{"formula": "α-osmium tetraphosphide", "xc": "PBEsol", "average nearest-neighbor distance at the 6-coordinate Os site [Å]": 2.379}